DFT results

We ran rev-vdW-DF2 on As2NbTe3 (P-3m1, No. 164) and found that its DOS near EF (about ±0.4 eV) is 0.515 states/eV per atom.